Calculated properties

binary-encounter-Bethe (BEB) theory on G0W0 levels//ωB97X-D3(BJ) predicts that gaseous InCl(NEtMe) (name: chloro(ethylmethylamido)indium) (remark: this method missed its lab check) has a peak total electron-impact ionization cross section of 19.7 Å². binary-encounter-Bethe (BEB) theory on Hartree-Fock orbitals with an ωB97M-V threshold predicts that gaseous SnMe3(OSiH3) (name: trimethyl(siloxo)tin) (remark: this method missed its lab check) has a peak total electron-impact ionization cross section of 17.6 Å². binary-encounter-Bethe (BEB) theory on G0W0 levels//ωB97X-D3(BJ) predicts that gaseous WH6 (name: tungsten hexahydride) (remark: not checked against measurements) has a peak total electron-impact ionization cross section of 8.83 Å² and an electron energy at the peak of the ionization cross section of 63 eV. binary-encounter-Bethe (BEB) theory on G0W0 levels//ωB97X-D3(BJ) predicts that gaseous ZrCl3(OEt) (name: trichloro(ethoxo)zirconium) (remark: not checked against measurements) has a peak total electron-impact ionization cross section of 21.6 Å² and an electron energy at the peak of the ionization cross section of 74 eV.